DFT results

* LaZr35 [P-6m2]: r2SCAN meta-GGA total magnetic moment per atom 0.0 μ_B/atom
* bismuth aluminum telluride BiAlTe2 [P-3m1, No. 164]: r²SCAN+rVV10 total magnetic moment per atom 0.0 μ_B/atom
* Y6Al11GeN18 [P1]: r²SCANh total magnetic moment per atom 0.0 μ_B/atom
* zinc-blende AlAs [F-43m]: r2SCAN meta-GGA total magnetic moment per atom 0.0 μ_B/atom
* yttrium copper protactinium oxide Y2CuPaO6 [R-3m, No. 166]: r2SCAN meta-GGA total magnetic moment per atom 0.0 μ_B/atom
* Sr2CaMg4Be2N6 [Cm]: HSEsol total magnetic moment per atom 0.0 μ_B/atom
* lithium tantalum oxide Li3TaO4 [I-43m, No. 217]: r2SCAN meta-GGA total magnetic moment per atom 0.0 μ_B/atom
* Y5Ir13 intermetallic [P-6m2, No. 187]: r2SCAN meta-GGA total magnetic moment per atom 0.0 μ_B/atom